DFT results

HSE06 gives a Be dopant on a Zr site in HfZrO4 (hafnium zirconate) in No. 65 (remark: the host's gap may be too narrow) an ε(+2/+3) − E_v of 0.80 eV, an E_c − ε(+2/+3) of 4.56 eV, an ε(-2/+2) − E_v of 1.25 eV and an E_c − ε(-2/+2) of 4.11 eV. HSE06 gives an Ir dopant on a Zn site in Mg1 Se8 Zn7 in No. 216 (an ordered alloy, on the 4b site with 4 Se neighbours at a mean 2.47 Å) (remark: spin-orbit coupling matters here, and is left out; less sure for a partly filled d or f shell; the host's gap may be too narrow) an ε(0/+1) − E_v of 0.69 eV, a donor ionization energy (0/+1) of 1.81 eV, an acceptor ionization energy (-1/0) of 2.31 eV and an E_c − ε(-1/0) of 0.18 eV. HISS predicts that a W dopant on a Hf site in polar orthorhombic hafnium dioxide in No. 29 (net spin 0 μB at charge +2 and 1 μB at charge +1) (remark: this method missed its lab check) has an ε(+1/+2) − E_v of 3.35 eV and an E_c − ε(+1/+2) of 3.62 eV. HISS gives a vacancy of Ti in anatase TiO2 in I41/amd (net spin 1 μB at charge -1 and 0 μB at charge -2, in a metastable form at charge -2) (remark: one charge is never the lowest (negative U); this method missed its lab check) an ε(-2/-1) − E_v of 2.90 eV and an E_c − ε(-2/-1) of 1.56 eV. DD-PBE0 on r2SCAN geometries predicts that an added Co atom in a-GeO2 (mean over cells' lowest sites) (remark: not checked against measurements; a learned potential made the glass) has an ε(0/+2) − E_v of 4.68 eV. DD-r2SCAN predicts that interstitial N in monoclinic zirconium oxide (net spin 1 μB at charge 0 and 0 μB at charge -1, in a metastable form at charge 0) (remark: one charge is never the lowest (negative U)) has an acceptor ionization energy (-1/0) of 2.90 eV and an E_c − ε(-1/0) of 3.12 eV. r2SCAN+rVV10 on r2SCAN geometries gives an extra La atom in amorphous Al3O3N (mean over cells' lowest sites) (remark: not checked against measurements; a learned potential made the glass) an ε(+1/+3) − E_v of 2.53 eV. HSE06 predicts that a Pd dopant on an In site in Al1 As4 In3 in No. 215 (an ordered alloy) (remark: spin-orbit coupling matters here, and is left out; less sure for a partly filled d or f shell; a charge may not be stable) has an ε(0/+1) − E_v of 0.10 eV and a donor ionization energy (0/+1) of 0.94 eV.